r²SCAN+rVV10 gives a surface O atom (bonded to 3 Hf, and to Hf of the adsorbate; 0.5 Å below the adsorbate-free surface's top heavy atom; one of 2 alike) beside the adsorbed product of the step Hf(NEtMe)4 → Hf(NEtMe)3* + NEtMe* on clean monoclinic HfO$_{2}$(-111) surface (coverage 0.76 per nm²) (remark: the product may have lower forms) a distance from O to its nearest bonded Hf neighbour of 2.22 angstrom, a d$_{max}$(O–Hf) of 2.36 angstrom and a d(O–Hf_ads) of 2.27 angstrom.